First-principles data

- Sc₃SnB [Pm3̄m], neutral Sn vacancy defect (Vac_Sn), Sn-rich: DFT-r2SCAN ΔEf without atomic relaxation 4.80 eV, net magnetic moment change Δμ 0.0 μB
- BiSb₇Te₁₂ [C2/m], neutral Te vacancy defect (Vac_Te), site 8j at 0.03 0.38 0.35, Te-rich: r²SCAN+rVV10 ΔEf without atomic relaxation 1.77 eV, net magnetic moment change Δμ 0.0 μB